Simulation summary

* HfO2 (space group No. 29), substitutional tantalum on the hafnium site adjacent to substitutional lanthanum on the hafnium site (TaHf–LaHf), lowest-energy configuration for each charge state: DFT (r2SCAN) (remark: not checked against measurements) transition level above valence band (-1/-3) 4.42 eV, pressure coefficient of the transition level's height above the valence band (-1/-3) 16 meV/GPa, pressure coefficient of the transition level's depth below the conduction band (-1/-3) -5 meV/GPa
* m-ZrO2, substitutional nitrogen on the oxygen site (NO), O site, CN = 3 (Zr), d_avg = 2.09 Å, M = 1 μB (q = +2), 0 μB (q = +1), metastable at q = +1: DFT (r2SCAN) (remark: it has rearranged away from the named sites; one charge is never the lowest (negative U); this method missed its lab check) transition level above valence band (+2/+1) 1.36 eV, transition level below conduction band (+2/+1) 2.79 eV
* β-Ga2O3, substitutional antimony on the gallium site (SbGa), 6-fold O-coordinated Ga site, mean distance 2.00 Å, total magnetic moment 1 μB for q = +1 and 0 μB for q = 0: HISS (remark: one charge is never the lowest (negative U); this method missed its lab check) transition level above valence band (+1/0) 3.97 eV, transition level below conduction band (+1/0) 1.42 eV
* GaN, substitutional lithium on the gallium site adjacent to substitutional germanium on the gallium site (LiGa–GeGa), total magnetic moment 2 μB for q = +1 and 1 μB for q = 0: DD-r²SCAN transition level above valence band (+1/0) 0.53 eV, transition level below conduction band (+1/0) 3.16 eV
* ferroelectric TaLiO3 (space group No. 161), substitutional iron on the tantalum site (FeTa): DD-RSH-CAM (remark: less sure for a partly filled d or f shell; a charge may not be stable; the carriers may be the host's own; this method missed its lab check) transition level above valence band (+4/+3) 1.44 eV, transition level below conduction band (+4/+3) 5.10 eV
* cubic CeO2, substitutional rhodium on the cerium site (RhCe): r²SCAN with HSE06 band edges (remark: less sure for a partly filled d or f shell; r2SCAN misplaces the host's 4f levels; the host's gap may be too narrow) transition level above valence band (+1/0) 1.66 eV, transition level below conduction band (+1/0) 1.96 eV, transition level above valence band (0/-1) 2.03 eV, transition level below conduction band (0/-1) 1.60 eV, transition level above valence band (-1/-3) 2.50 eV, transition level below conduction band (-1/-3) 1.13 eV
* Si, oxygen interstitial adjacent to gold on a lattice site (O_i–Au_Si), total magnetic moment 0 μB for q = +1 and 1 μB for q = 0: DD-r²SCAN transition level above valence band (+1/0) 0.26 eV, transition level below conduction band (+1/0) 0.89 eV
* rutile SnO2 (space group P42/mnm), Re on Sn's site, in its lowest form at each charge: DD-r²SCAN (remark: not checked against measurements) transition level above valence band (+2/+1) 2.14 eV, pressure coefficient of the transition level's height above the valence band (+2/+1) 5 meV/GPa, pressure coefficient of the transition level's depth below the conduction band (+2/+1) 49 meV/GPa
* rutile TiO2 (space group P42/mnm), Au on Ti's site, net spin 1 μB at charge -2 and 0 μB at charge -3, in a metastable form at charge -2: DFT (r2SCAN) (remark: depends on the cell's size; a lower state was found; this method missed its lab check) transition level above valence band (-2/-3) 1.69 eV, transition level below conduction band (-2/-3) 0.52 eV
* C (space group No. 227), NV center (VC–NC), total magnetic moment 2 μB for q = -1 and 1 μB for q = -2: hybrid DFT (HSE06) transition level above valence band (-1/-2) 4.89 eV, transition level below conduction band (-1/-2) 0.41 eV
* adjacent Nb-on-Mo and F-on-S substitution pair in suspended monolayer 2H-MoS2: r²SCAN+rVV10 + SOC (remark: such values missed their lab check) transition level above valence band (0/-1) 1.80 eV, transition level below conduction band (0/-1) -0.07 eV, transition level relative to the vacuum level (0/-1) -4.32 eV
* Se site substituted by CH in free-standing 2D 1T-HfSe2: r²SCAN+rVV10 + SOC (remark: a shallow level, mostly set by the cell's size; depends on the cell's size; such values missed their lab check) transition level above valence band (0/-1) 0.17 eV, transition level below conduction band (0/-1) 0.61 eV, transition level relative to the vacuum level (0/-1) -5.54 eV